{"compound": "Ca2Zn3Ga4Sn", "space_group": "P-4m2", "system": "neutral Zn vacancy (5-fold site), 30-atom cell", "method": "BLYP", "near-Fermi-level density of states (DOS, window half-width ≈ 0.4 eV) [states/eV per atom]": 0.321}
{"compound": "triclinic Ga2Al2N3As", "space_group": "P1, triclinic", "system": "neutral antisite Al on the As sublattice (Al_As) (next to 1 Al and 3 Ga), periodic cell with 32 atoms", "method": "HISS", "near-Fermi-level density of states (DOS, window half-width ≈ 0.4 eV) [states/eV per atom]": 0.082}
{"compound": "monoclinic ordered MoVS2.5Se1.5", "space_group": "Pm, monoclinic", "system": "neutral vacancy on the vanadium sublattice (v_V) (next to 1 S and 5 Se), periodic cell with 24 atoms", "method": "HISS", "remark": "doubtful: the cell, or its vacuum, may be too small for this result", "near-Fermi-level density of states (DOS, window half-width ≈ 0.4 eV) [states/eV per atom]": 0.233}
{"compound": "triclinic MgAu8Ga2", "space_group": "P-1, triclinic", "method": "PBEsol", "near-Fermi-level density of states (DOS, window half-width ≈ 0.4 eV) [states/eV per atom]": 0.260}